crystal	space group	system	theory	remark	result
LuBiO3	R-3	-	PBE0	-	calculated band gap 4.38 eV
LaTiPt2Ga	I-4m2	-	r2SCAN	-	formation energy -1.05 eV/atom
Rb2AuBr	R-3m	-	SevenNet-l3i5 (machine-learned potential)	-	bulk modulus 10 GPa
TaV3C4	Pm-3m	-	r2SCAN	-	density of states within about 0.4 eV of the Fermi level 0.523 states/eV per atom; highest zone-centre vibration of the computed cell 746.9 cm⁻¹; energy of mixing from TaC and VC in the Fm-3m structure 44.59 meV/atom
MgNa2SiTe4	I-42m	-	PBEsol	-	calculated band gap 0.61 eV
Ruddlesden–Popper Ti3Sr4O10	-	+0.5% biaxial strain in the (001) plane	r²SCAN+D3(BJ)	-	volume 12.6 Å³/atom
SnTi2N	R-3m	-	HSE06	-	density of states within about 0.2 eV of the Fermi level 0.478 states/eV per atom; mean Fermi velocity 5.378 10⁵ m/s
HfTaWMo	Cmm2	-	AM05	-	formation energy 0.05 eV/atom
PbIn2Br6	R3	-	HSE06	-	mean electron effective mass 0.96 m_e
V2Hf2N3	I4/mmm	-	r2SCAN	-	volume 11.4 Å³/atom
ZnRu2V	P4/mmm	-1.5% uniaxial strain along [110], other dimensions held	HSE03	-	calculated band gap 0.00 eV
VB3	R-3m	on the lattice of WB3	PBEsol	-	lowest optical phonon at the zone centre (negative if imaginary) 238.0 cm⁻¹
VKOBr3Cl	P1	-	r2SCAN	doubtful	mean electronic relative permittivity 4.573; long-wavelength refractive index (mean over directions) 2.139
LaSbO4 (lanthanum orthoantimonate)	C2/c	-	MACE-MPA-0+D3(BJ) (machine-learned potential)	-	lowest optical phonon at the zone centre (negative if imaginary) 92.99 cm⁻¹
VAgGe	P4/nmm	-	optPBE-vdW	-	formation energy 0.11 eV/atom
ZnNiAuLa	R3m	-	PBEsol	without LO-TO splitting	highest zone-center phonon frequency 208 cm-1